Calculations on the band of the scissor of NH2 bonded to Hf (one mode per cell) at the reacting site after the step O-HfBr3* + NH3 → O-HfBr2(NH2)* + HBr (earlier: HfBr4 binds at O-H and loses Br as HBr) on α-cristobalite SiO2(101) surface with 4.9 single silanol groups per nm² (1.6 nm² cell) with r²SCAN+rVV10 (remark: such values missed their lab check in r2SCAN+rVV10; the product may have lower forms) yield a harmonic wavenumber of 1534 cm-1 and a harmonic wavenumber with D in place of H of 1140 cm-1.